Computed values

Calculations on the reaction Co(CO)3(NO) → Co(CO)2(NO)* + CO at a full inhibitor layer of (dimethylamino)trimethylsilane (bound by SiMe3(NMe2) + H* → SiC3H9* + C2H7N; 2.8 per nm²) on a-SiO2 with an OH site density of 4.1 sites/nm² (1.45 nm² cell, gas at 10 Pa) with transition-state theory on optB88-vdW//r2SCAN+rVV10 (remark: not checked against measurements; one patch of a glass that a learned potential made; the slab has a lower form; with estimated vibrations) yield a lg(r_net / s⁻¹) per site, competing pathways excluded, T = 150 °C of -10.6, a lg(r_net / s⁻¹) per site, competing pathways excluded, T = 250 °C of -8.5 and a lg(r_net / s⁻¹) per site, competing pathways excluded, T = 350 °C of -7.0.

With optB88-vdW//r2SCAN+rVV10, we obtain for HfCl4 adsorbed on a full inhibitor layer of (dimethylamino)trimethylsilane (bound by SiMe3(NMe2) → SiC5H14N* + ½ H2; 2.2 per nm²), less one molecule per cell, on clean (10-10) surface of ruthenium (0.92 nm² cell) (remark: not checked against measurements; its electronic state is in doubt; r2SCAN+rVV10's magnetism here may be an artefact) a molecular ΔE_ads (negative for binding) of -3.18 eV.